CsIr2Si2 in I4/mmm, (001) surface by DFT-PBE → surface formation energy 0.28 J m-2
B2 NiBe(210), nonmagnetic calculation by DFT-PBE → surface formation energy 2.51 J m-2
rhombohedral zinc aluminum rhodium oxide (ZnAl2Rh2O7) in No. 160, (0001) slab by DFT-r2SCAN (remark: may be polar) → surface formation energy 1.86 J m-2
rhombohedral strontium tantalum nitride (SrTaN2) in No. 166, (10-14) slab by DFT-PBE → surface formation energy 0.59 J m-2
Ba2PtAg in P-3m1, (0001) surface by DFT-r2SCAN → surface formation energy 0.21 J m-2
RhB in P-6m2, (11-20) surface by r2SCAN+rVV10 → surface formation energy 2.44 J m-2
hexagonal intermetallic LaIr3Ga2(10-11) in No. 191 by DFT-r2SCAN → surface formation energy 1.76 J m-2
orthorhombic hafnium phosphide (Hf3P2) in No. 62, (011) slab by DFT-r2SCAN → surface formation energy 1.99 J m-2
Ti2IrCuSn2 in I-42d, (110) surface by DFT-r2SCAN → surface formation energy 1.84 J m-2
tetragonal lanthanum nickel carbide (La2Ni5C3) in No. 127, (110) slab, nonmagnetic calculation by DFT-r2SCAN → surface formation energy 1.95 J m-2
monoclinic cadmium iodide (CdI) in No. 12, (100) slab by r2SCAN+D4 → surface formation energy 0.10 J m-2
La3CuSnS7 in P63, (10-12) surface by DFT-r2SCAN → surface formation energy 0.65 J m-2
orthorhombic intermetallic SrTh2Pt3(010) in No. 63 by DFT-PBE → surface formation energy 0.38 J m-2
SrBeSi in P63/mmc, (10-11) surface by DFT-PBE → surface formation energy 1.00 J m-2
hexagonal intermetallic LaNiIn(20-21) in No. 189, nonmagnetic calculation by DFT-r2SCAN → surface formation energy 1.01 J m-2
Na2CoIrS4 in P-3m1, (0001) surface, no spin by r2SCAN+rVV10 (remark: may be polar) → surface formation energy 1.30 J m-2
tetragonal intermetallic CsY4In5(001) in No. 123, another termination by DFT-PBE → surface formation energy 0.39 J m-2
hexagonal intermetallic RaPtCu(10-12) in No. 194 by r2SCAN+rVV10 → surface formation energy 0.80 J m-2
LaMgSn in Pnma, (101) surface by DFT-r2SCAN → surface formation energy 0.87 J m-2
trigonal intermetallic Ni2In2Ga(11-20) in No. 164, nonmagnetic calculation by DFT-r2SCAN → surface formation energy 1.19 J m-2
LiBaSb in P63/mmc, (10-12) surface by r2SCAN+rVV10 → surface formation energy 0.68 J m-2
tetragonal barium silver germanide (BaAg2Ge2) in No. 139, (110) slab by DFT-r2SCAN → surface formation energy 0.76 J m-2
tetragonal intermetallic Hf2Ag(001) in No. 139 by r2SCAN+rVV10 → surface formation energy 1.73 J m-2
hexagonal intermetallic Zr5CuSn3(11-22) in No. 193 by DFT-r2SCAN → surface formation energy 1.59 J m-2
orthorhombic hafnium molybdenum germanide (HfMoGe) in No. 62, (102) slab by DFT-r2SCAN → surface formation energy 2.42 J m-2
tetragonal LiAsF6(110) in No. 84 by r2SCAN+rVV10 → surface formation energy 0.20 J m-2
BaRhIrSb2 in I-4m2, (001) surface by r2SCAN+rVV10 → surface formation energy 0.69 J m-2
tetragonal thorium ruthenium germanide (ThRu2Ge2) in No. 139, (001) slab by DFT-r2SCAN → surface formation energy 1.34 J m-2
D88 Ti5Si3(10-10) by DFT-r2SCAN → surface formation energy 2.44 J m-2
Hf2Bi in C2/m, (001) surface by r2SCAN+rVV10 → surface formation energy 0.84 J m-2
Th5Ge2S3 in I4/mmm, (110) surface by DFT-PBE → surface formation energy 0.77 J m-2
hexagonal zirconium telluride (ZrTe) in No. 187, (21-30) slab by r2SCAN+rVV10 → surface formation energy 1.41 J m-2